DFT results

When CCHCHCHC(a) → CHCHCHC(a) + C(a) on Rh(111) precovered with 4.0 × 10¹⁴ N atoms/cm² (1.01 nm² cell) is calculated with RPBE//rev-vdW-DF2 (remark: the layer rearranges into a higher form than its reference, and a lower one may exist), the E_a,rev (from separately adsorbed products) is 0.73 eV.
We ran r2SCAN+rVV10//rev-vdW-DF2 on splitting of chemisorbed HCl into chlorine and hydrogen adatoms on Mo(110) pre-covered by chlorine at 5.3 atoms/nm² (1.12 nm² cell) (remark: the same calculation in rev-vdW-DF2 missed its lab check on clean surfaces' barriers; the layer rearranges into a higher form than its reference, and a lower one may exist; the saddle is mainly another motion than the bond's breaking) and found that its E_a,rev (from separately adsorbed products) is 2.24 eV.
When the loss of one Cl atom from adsorbed BCl2 to the Ru(0001) surface, leaving BCl* and Cl*, at a boron precoverage of 23.6 atoms per nm² (1.02 nm² cell) is calculated with RPBE//rev-vdW-DF2 (remark: the surface itself rearranges; the layer has a lower arrangement that the search missed; the barrier may be too high, as the path starts above the reactants' lowest state; the layer rearranges into a lower form than its reference; the search may have missed a lower arrangement of the layer), the E_a,rev (from separately adsorbed products) is 1.52 eV.